DFT results

Al2InP3 (Cc), P_In
functional: DD-RSH-CAM
remark: further charges may be stable
(2+/+) double donor level above the valence band: 1.20 eV
(2+/+) double donor level below the conduction band: 1.27 eV
(+/0) donor level above the valence band: 1.45 eV
donor ionization energy (+/0): 1.02 eV

NaPrTe2 (Fd-3m), Zr_Pr
functional: r2SCAN+rVV10 with HSE06 band edges
remark: further charges may be stable
number of unpaired electrons outside 4f shells in charge state +1: 0.00
number of unpaired electrons outside 4f shells in charge state 0: 1

K4(H2P2O7)2·H2O (C2/c), V_H, 8f (0.09, 0.3, 0.65)
functional: r2SCAN with HSE06 band edges
remark: further charges may be stable
ZPL (e⁻ capture at q = 0): 5.27 eV
dFC (electron capture, initial charge state 0): 1.31 eV
avg. phonon energy (e⁻ capture at q = 0): 105 meV
classical electron capture barrier ΔEb (initial charge 0): 3.01 eV
vertical emission energy for radiative electron capture by the 0 state: 3.97 eV
photoluminescence linewidth at 300 K for recombination of a conduction-band electron with the defect in charge state 0: 0.89 eV

Ba2Nb5O9 (100) surface (P4/mmm), outermost layer Ba2NbO4, subsurface Nb4O5 and, on the other side, outermost layer Nb4O5, subsurface Ba2NbO4
functional: r²SCAN
surface energy γ̄ (mean of top and bottom surfaces): 1.33 J m-2
mean direction-averaged surface stress (tensile positive): 2.4 N/m

AgAlxGa1−xSe2 (x = 0.5) (I-42d), random substitutional alloy
functional: HSE06
calculated E_gap: 1.8 eV

InP (F-43m), Sb migration by the interstitial mechanism, zinc-blende, charge +3
functional: r²SCAN
3D migration barrier: 0.83 eV

GeSc2Te4 (C2/m), Sc_i
functional: r2SCAN+rVV10 with HSE06 band edges
remark: further charges may be stable
no. of unpaired electrons for defect charge +3: 0.00
no. of unpaired electrons for defect charge +2: 1

CaFe2O4-type BaGd2O4
functional: r²SCAN
energy above hull (E_hull): 0.0 meV per atom
cohesion energy: 6.54 eV/atom
mass per unit volume: 7.57 g cm⁻³

AlClPo (Pnnm)
functional: HSE06
calculated monolayer energy gap: 3.27 eV

AgCd2GaSe4 (I-42m), F_Se, optimal growth conditions for forming the defect
functional: r2SCAN+rVV10 with HSE06 band edges
formation energy for EF in the middle of the band gap: 1.37 eV

beta1-NiZn (P4/mmm)
functional: r²SCAN
ΔEf: -0.3 eV/atom

B5NaO9Pb (P2_1/c), N_O, 4e site (0.43, 0.63, 0.73)
functional: r2SCAN with HSE06 band edges
acceptor ionization energy (0/-): 1.64 eV
(0/-) acceptor level below the conduction band: 4.31 eV